{"compound": "a-GaZnO (Ga:Zn = 2:1)", "system": "O atom (bonded to 2 Ga and 1 Zn; 2.48 Å from the defect) at an O vacancy holding two H (charge +2; as one H on metal and a hydroxyl; the missing O was bonded to 2 Ga and 1 Zn; nearest metals Ga at 1.7 Å, Zn at 2.0 Å, Ga at 2.5 Å, Zn at 2.9 Å and Ga at 3.1 Å)", "method": "r2SCAN", "remark": "such values missed their lab check; a learned potential made the glass; includes a lasting rearrangement of the glass", "¹⁷O quadrupole coupling constant (C_Q) [MHz]": 5.54, "quadrupole asymmetry parameter η": 0.15}
{"compound": "F dopant at the O site of amorphous Ga-Zn-O with cation ratio Ga:Zn = 1:5", "system": "Fermi level at the conduction band minimum, against ½F2 and ½O2", "method": "HISS", "remark": "a learned potential made the glass; not checked against measurements", "site-to-site standard deviation of the formation energy in charge state +1 [eV]": 0.38}